DFT results

Task: estimate the TPSS result for Co3PdZr2Si4 (C222) (remark: doubtful: it includes the strain energy of another functional's geometry).
Answer: energy of mixing from Co2ZrSi2 and Pd2ZrSi2 in the I4/mmm structure 30.03 meV/atom

Q: What does TPSS give for CoPdZrSi2 (F222) (remark: doubtful: it includes the strain energy of another functional's geometry)?
A: The energy of mixing from Co2ZrSi2 and Pd2ZrSi2 in the I4/mmm structure is 64.01 meV/atom.